First-principles data

DFT-r2SCAN run on GaAl₃As₄ (No. 215) finished: band gap's slope at 300 K = -0.36 meV/K, band gap's zero point shift = -75 meV, band gap's shift at 300 K = -145 meV, band gap's change from 0 to 300 K = -70 meV, mean electronic permittivity = 9.00
DFT-r2SCAN run on Hf₇TiO₁₆ (No. 1) finished: band gap's slope at 300 K (by vibrations at a fixed lattice) = -0.61 meV/K, band gap's zero point shift (by vibrations at a fixed lattice) = -846 meV, band gap's shift at 300 K (by vibrations at a fixed lattice) = -965 meV
DFT-r2SCAN run on MgZnSe₂ (No. 115) finished: band gap's slope at 300 K (by vibrations at a fixed lattice) = -0.57 meV/K, band gap's zero point shift (by vibrations at a fixed lattice) = -99 meV, band gap's shift at 300 K (by vibrations at a fixed lattice) = -224 meV
DFT-r2SCAN run on beta-tantalum oxynitride (No. 14) finished: band gap's slope at 300 K (by vibrations at a fixed lattice) = -0.24 meV/K, band gap's zero point shift (by vibrations at a fixed lattice) = -239 meV, band gap's shift at 300 K (by vibrations at a fixed lattice) = -274 meV
DFT-r2SCAN run on GeSiO₄ (No. 152) finished: band gap's slope at 300 K (by vibrations at a fixed lattice) = -1.09 meV/K, band gap's zero point shift (by vibrations at a fixed lattice) = -689 meV, band gap's shift at 300 K (by vibrations at a fixed lattice) = -888 meV
DFT-r2SCAN run on Cd3ZnSe4 (P-43m) finished: band gap's slope at 300 K (by vibrations at a fixed lattice) = -0.29 meV/K, band gap's zero point shift (by vibrations at a fixed lattice) = -53 meV, band gap's shift at 300 K (by vibrations at a fixed lattice) = -119 meV
DFT-r2SCAN run on GaAlO3 (R32) finished: band gap's slope at 300 K (by vibrations at a fixed lattice) = -0.56 meV/K, band gap's zero point shift (by vibrations at a fixed lattice) = -557 meV, band gap's shift at 300 K (by vibrations at a fixed lattice) = -632 meV
DFT-r2SCAN run on α-zinc diphosphide (No. 96) finished: band gap's slope at 300 K (by vibrations at a fixed lattice) = -0.37 meV/K, band gap's zero point shift (by vibrations at a fixed lattice) = -87 meV, band gap's shift at 300 K (by vibrations at a fixed lattice) = -155 meV
DFT-r2SCAN run on Sc₆WO₁₂ (No. 148) finished: band gap's slope at 300 K (by vibrations at a fixed lattice) = -0.71 meV/K, band gap's zero point shift (by vibrations at a fixed lattice) = -773 meV, band gap's shift at 300 K (by vibrations at a fixed lattice) = -885 meV
DFT-r2SCAN run on InAl₃As₄ (No. 215) finished: band gap's slope at 300 K (by thermal expansion) = -0.07 meV/K, band gap's zero point shift (by thermal expansion) = -24 meV, band gap's shift at 300 K (by thermal expansion) = -30 meV
DFT-r2SCAN run on titanium dioxide-II finished: band gap's slope at 300 K (by vibrations at a fixed lattice) = -0.48 meV/K, band gap's zero point shift (by vibrations at a fixed lattice) = -492 meV, band gap's shift at 300 K (by vibrations at a fixed lattice) = -549 meV
DFT-r2SCAN run on Ag₂MgSnS₄ (No. 82) finished: band gap's slope at 300 K = -0.31 meV/K, band gap's zero point shift = -103 meV, band gap's shift at 300 K = -150 meV, band gap's change from 0 to 300 K = -47 meV, mean electronic permittivity = 5.90
DFT-r2SCAN run on Cu₃GaAl₂Se₆ (No. 5) finished: band gap's slope at 300 K = -0.30 meV/K, band gap's zero point shift = -70 meV, band gap's shift at 300 K = -123 meV, band gap's change from 0 to 300 K = -53 meV, mean electronic permittivity = 7.70
DFT-r2SCAN run on orthorhombic BaCu₂Se₂ finished: band gap's slope at 300 K (by vibrations at a fixed lattice) = 0.01 meV/K, band gap's zero point shift (by vibrations at a fixed lattice) = -35 meV, band gap's shift at 300 K (by vibrations at a fixed lattice) = -26 meV
DFT-r2SCAN run on cadmium telluride (No. 181) finished: band gap's slope at 300 K = -0.21 meV/K, band gap's zero point shift = -41 meV, band gap's shift at 300 K = -83 meV, band gap's change from 0 to 300 K = -42 meV, mean electronic permittivity = 9.90; vs observed: CdTe (sphalerite, F-43m): electronic permittivity 7.21
DFT-r2SCAN run on wurtzite zinc telluride (No. 186) finished: band gap's slope at 300 K = -0.50 meV/K, band gap's zero point shift = -59 meV, band gap's shift at 300 K = -175 meV, band gap's change from 0 to 300 K = -116 meV, mean electronic permittivity = 7.60; vs observed: ZnTe (sphalerite, F-43m): electronic permittivity 7.28
DFT-r2SCAN run on PtIn₆Ga₂O₈ (No. 225) finished: band gap's slope at 300 K (by thermal expansion) = -0.09 meV/K, band gap's zero point shift (by thermal expansion) = -24 meV, band gap's shift at 300 K (by thermal expansion) = -39 meV
DFT-r2SCAN run on BST50 (No. 107) finished: band gap's slope at 300 K (by vibrations at a fixed lattice) = 0.30 meV/K, band gap's zero point shift (by vibrations at a fixed lattice) = -354 meV, band gap's shift at 300 K (by vibrations at a fixed lattice) = -250 meV
DFT-r2SCAN run on cubic Hf3N4 (I-43d) finished: band gap's slope at 300 K (by thermal expansion) = 0.02 meV/K, band gap's zero point shift (by thermal expansion) = 3 meV, band gap's shift at 300 K (by thermal expansion) = 6 meV
DFT-r2SCAN run on Y₆WO₁₂ (No. 148) finished: band gap's slope at 300 K = -0.94 meV/K, band gap's zero point shift = -921 meV, band gap's shift at 300 K = -1095 meV, band gap's change from 0 to 300 K = -174 meV, mean electronic permittivity = 4.20
DFT-r2SCAN run on Mg₃ZnO₄ (No. 123) finished: band gap's slope at 300 K = -0.62 meV/K, band gap's zero point shift = -500 meV, band gap's shift at 300 K = -582 meV, band gap's change from 0 to 300 K = -82 meV, mean electronic permittivity = 3.40
DFT-r2SCAN run on Cd₃ZnTe₄ (No. 215) finished: band gap's slope at 300 K = -0.35 meV/K, band gap's zero point shift = -46 meV, band gap's shift at 300 K = -127 meV, band gap's change from 0 to 300 K = -81 meV, mean electronic permittivity = 7.60
DFT-r2SCAN run on Cd₂SiAs₄ (No. 62) finished: band gap's slope at 300 K (by thermal expansion) = -0.04 meV/K, band gap's zero point shift (by thermal expansion) = -3 meV, band gap's shift at 300 K (by thermal expansion) = -11 meV
DFT-r2SCAN run on BeTe (F-43m) finished: band gap's slope at 300 K (by vibrations at a fixed lattice) = -0.30 meV/K, band gap's zero point shift (by vibrations at a fixed lattice) = -101 meV, band gap's shift at 300 K (by vibrations at a fixed lattice) = -154 meV